Simulation summary

RbKNi2F6 (P4/mmm)
functional: PBE+U
magnetic moment: 0.00 μB/atom

monoclinic C2GdKO6 (C2/c, No. 15)
functional: PBE+U
magnetic moment: 0.70 μB/atom

L11 CoPt
functional: r²SCAN
magnetic moment: 1.10 μB/atom
experiment: CoPt (CuAu type, P4/mmm): saturation moment per atom 1 μB (0 K, ordered state)

VTaO4 (I41md), -2% biaxial strain in the (001) plane
functional: PBEsol
magnetic moment: 0.33 μB/atom

Sr2RuPbO6 (P4/mmm)
functional: PBE
remark: doubtful
magnetic moment: 0.28 μB/atom

rhombohedral double perovskite Ba2IrLaO6, -1.2% biaxial strain in the (0001) plane
functional: rSCAN
magnetic moment: 0.20 μB/atom

hexagonal AsCoCr (P-62m, No. 189)
functional: PBE
remark: not the ground state
magnetic moment: 1.05 μB/atom

monoclinic AgCrO2 (C2/m, No. 12)
functional: HSE06
magnetic moment: 0.00 μB/atom